DFT (PBE) predicts that Bi1 Ge1 Mg1 P1 (R3m) (at 8 GPa) (remark: doubtful) has a near-Fermi-level density of states (DOS, window half-width ≈ 0.2 eV) of 0.306 states/eV per atom.
DFT-LDA gives Cr4 Cu1 Ga1 S8 (F-43m) (remark: doubtful) a near-Fermi-level density of states (DOS, window half-width ≈ 0.4 eV) of 0.203 states/eV per atom and a spin polarization near the Fermi level of 31.95 %.
RPBE predicts that Ba3 O9 Ti2 Zr1 (P4mm) (remark: doubtful) has a harmonic mean of the directional hole effective masses of 1.234 m₀.
r2SCAN+rVV10 predicts that Lu1 Na1 O6 Ti2 (Amm2) (at 7.5 GPa) has a harmonic mean of the directional hole effective masses of 1.374 m₀.
DFT (PBE) gives Se5 Ta1 V1 (I4mm) an enthalpy of formation of -0.2 eV/atom.
DFT (PBEsol) predicts that PtH4 (I41md) (+2% biaxial strain in the (001) plane, other dimensions held) has a softest optical mode frequency at q = 0 (negative if unstable) of 113.4 cm-1.
DFT (PBEsol) gives VCoSi (F-43m) (remark: without LO-TO splitting) a highest phonon wavenumber at q = 0 (without LO–TO splitting) of 373 cm-1.
HSE06 hybrid DFT predicts that Mo1 S3 Se1 W1 (P3m1) has a computed energy gap of 1.2 eV.
DFT (PBE) predicts that O6 Pb1 Sn1 Sr2 (P4/mmm) (at 4 GPa) (remark: doubtful) has a near-Fermi-level density of states (DOS, window half-width ≈ 0.2 eV) of 0.022 states/eV per atom.
CHGNet 0.3.0 (machine-learned potential) predicts that La1 Ni2 (P6/mmm) (on the lattice of LaAg2) has a softest optical mode frequency at q = 0 (negative if unstable) of -74.13 cm-1.
DFT (PBE) predicts that Fe1 Ni1 (Cm) (+2% biaxial strain in the (001) plane) has a maximum first-shell Fe–neighbour separation r_max of 2.625 angstrom and an ε⊥ (normal to the (001) plane) of -2.202 %.
r2SCAN+rVV10 predicts that N6 Ti1 Zr5 (C2/m) (remark: doubtful: it includes the strain energy of another functional's geometry) has an enthalpy of formation of -2.0 eV/atom.
DFT-LDA gives Cd1 Se2 Zn1 (R3m) (+1% biaxial strain in the (0001) plane) a volume per atom of 25 Å^3/atom.
DFT (PBEsol) gives O5 Ta2 (Cmmm) (+2% biaxial strain in the (100) plane) a computed energy gap of 2.1 eV. Experiment gives unstrained O5 Ta2 (phase not stated) a band gap of 4.0 eV.
GFN1-xTB (tight binding) gives Si5 Sn3 (P-43m) (+2.4% uniaxial strain along [111]) a strain energy Es of -25.13 meV atom⁻¹ and a σ (uniaxial, tension positive) of 1.005 GPa.
DFT (PBE) gives B2AlSb3 (Imm2) a volume per atom of 22 Å^3/atom.